Calculated properties

## amorphous oxide with a metal composition of In:Ga:Zn = 1:1:2, O atom (bonded to 2 Ga and 1 Zn at 1.91 to 1.95 Å), defect-free, melt-quenched sample 6
r²SCAN with semicore states results
remark: such values missed their lab check; a learned potential made the glass
C_Q(¹⁷O): 4.56 MHz

## pristine NiAl(110), surface Al atom (bonded to 6 Ni and 3 Al, and to F and S of the adsorbate; 0.1 Å above the adsorbate-free surface's top heavy atom) beside reacted SF4 (split into S (on Al and Ni), 2 × F (on Al and Ni) and 2 × F (on Al)), coverage = 1.08/nm2
r²SCAN ΔSCF on r²SCAN+rVV10 geometries results
remark: its lab check passed, but had no case like this; other products may be lower
ΔBE(Al 2p3/2) vs. the substrate peak: 0.89 eV
initial-state contribution to the Al 2p3/2 core-level shift relative to the substrate peak: 0.67 eV
final-state contribution to the Al 2p3/2 core-level shift relative to the substrate peak: 0.22 eV

## Lu₅Au₂Te₂ (space group Cmce), relaxed using the r2SCAN functional, b the shortest axis and a the longest
LAK + Boltzmann transport with a constant mean free path results
remark: the same calculation in r2SCAN missed its lab check; without dispersion, so weakly bound layers or chains may lie too far apart; so anisotropic that a polycrystal's value can lie far from the mean
ordinary Hall coefficient R0 at 295 K in a weak field parallel to a (negative for electron-like carriers): 4.61 ×10⁻¹⁰ m³/C
ordinary low-field Hall coefficient RH for B ∥ b at 295 K (negative for electrons): -4.73 ×10⁻¹⁰ m³/C
normal Hall coefficient at 295 K in a weak magnetic field parallel to c (negative for n-type conduction): 18.1 ×10⁻¹⁰ m³/C
ordinary ⟨RH⟩ (295 K, B → 0, orientation average): 5.98 ×10⁻¹⁰ m³/C

## pristine Ru(0001), C atom (bonded to H and 2 N, and to Ru of the surface) of intact adsorbed imidazole, coverage = 0.99/nm2
PBEsol ΔSCF on r²SCAN+rVV10 geometries results
remark: its lab check passed, but had no case like this
C 1s binding energy (referenced to the Fermi level, calibrated to one measured line): 285.94 eV

## Al3Sc (space group Pm-3m), He trapped at a vacancy of Sc
r²SCAN+rVV10 on rescaled r²SCAN geometries results
remark: not checked against measurements
log10 of the vacancy concentration per host atom required to trap 50% of the He at 100 °C: -32.0
log10 of the vacancy concentration per host atom required to trap 50% of the He at 400 °C: -18.2
log10 of the vacancy concentration per host atom required to trap 50% of the He at 800 °C: -11.8

## α-cristobalite SiO2(101) with 4.9 single silanols per nm², band of the skeletal bend at CH bonded to two C and Ru (mixed with the bend of CH bonded to two C and Ru; skeletal bend at Ru bonded to five C and two O; the higher in wavenumber of 2 such; one mode per cell) at the reacting site after the step O-H* + RuCp2 → O-Ru(C5H5)* + CpH, 1.6 nm² cell
r²SCAN+rVV10 results
remark: such values missed their lab check in r2SCAN+rVV10; the product may have lower forms
harmonic normal-mode frequency: 824 cm-1

## hydroxylated m-HfO₂(-111) with terminal and bridging OH coverages of 2.3 and 2.3 nm⁻², Hf atom (in H2HfO2; bonded to 2 O, and to 2 O of the surface) of the adsorbed product of the step O-H* + O-Hf(OH)3* → (O)2Hf(OH)2* + H2O (earlier: HfCl4 binds at O-H and loses Cl as HCl, then H2O replaces the grafted group's Cl with OH, releasing HCl (three times)), coverage = 0.76/nm2
PBEsol ΔSCF on r²SCAN+rVV10 geometries results
remark: its lab check passed, but had no case like this; its calibration, in a metal, may not carry over; the product may have lower forms; less sure for a transition metal in a compound
EB(Hf 4f7/2) (adsorbate-free surface E_vac = 0, calibrated to one experimental line): 21.28 eV

## WSi₂ (space group I4/mmm), substrate-free layer, 0.59 nm thick, parallel to the (101) plane, 6 atomic layers thick, terminated on each side by Si 0.99 Å above the next W plane before relaxation, current in the [010] direction at 300 K
DFT (r2SCAN) results
remark: not checked against measurements
ballistic conductance per unit width at E − EF = -0.2 eV: 6.47 G₀/nm
ballistic conductance per unit width at E − EF = -0.1 eV: 6.96 G₀/nm
ballistic conductance per unit width at E − EF = +0.1 eV: 4.87 G₀/nm
ballistic conductance per unit width at E − EF = +0.2 eV: 3.43 G₀/nm

## (0001) surface of β-Si₃N₄ with 6.0 OH and 6.0 NH groups per square nanometre, reaction Ru(chd)(CO)3 → Ru(chd)(CO)2* + CO (Ru(chd)(CO)3 = tricarbonyl(1,3-cyclohexadiene)ruthenium), 1.50 nm² surface unit cell
r²SCAN+rVV10 results
remark: the slab has a lower form
Ru–O separation at the saddle point for the bond that forms: 2.67 Å
Ru–C separation at the saddle point for the bond that breaks: 2.65 Å
lower limit of the transition-state imaginary frequency: 90 cm-1
ZPE correction to ETS (reference: separated reactants): -0.03 eV

## VSi2 (space group P6222), (20-21) surface, outer planes as cut: VSi2/V/Si2/Si at depths of 0.0/0.6/0.7/1.2 Å
rev-vdW-DF2 results
remark: not checked against measurements
surface energy: 2.50 J/m2

## splitting of surface-bound Ta(NH₃)F₅ into surface-bound TaF₅ and NH₃ on the nitrogen-terminated (10-11) face of the epsilon phase of TaN
r²SCAN+rVV10//rev-vdW-DF2 results
remark: the same calculation in rev-vdW-DF2 missed its lab check; the barrier may be far too high, as the path may not begin at the reactant's lowest pose
forward barrier Ea,fwd, referenced to the adsorbed reactant: 1.44 eV

## amorphous InGaZnO4 of low density (5.53 g/cm³), O atom (bonded to 3 In and 1 Ga; 2.96 Å from the defect) at interstitial H (charge +1; as a hydroxyl; nearest metals Ga at 2.3 Å, Ga at 2.3 Å, Zn at 2.5 Å, In at 2.9 Å and In at 3.0 Å)
LAK on r²SCAN geometries results
remark: such values missed their lab check; a learned potential made the glass; includes a lasting rearrangement of the glass
C_Q(¹⁷O): -3.15 MHz